Calculated properties

According to rev-vdW-DF2, I_ad on the Al-terminated RuAl(100) slab already carrying 20.5 O adatoms per nm² (periodic surface cell of 1.07 square nanometres) (remark: the surface itself rearranges; the layer rearranges into a lower form than its reference; may include a further rebuilding of the surface) has a shortest bond from adsorbate I to surface Al of 2.61 Å.
According to rev-vdW-DF2, the I adatom on Al/Sc-terminated Al₃Sc(111) at an initial N coverage of 12.1 nm⁻² (periodic surface cell of 1.16 square nanometres) (remark: the surface itself rearranges; the layer has a lower arrangement that the search missed; may include a further rebuilding of the surface) has a shortest bond from adsorbate I to surface Al of 2.75 Å and a shortest bond from adsorbate I to surface Sc of 3.38 Å.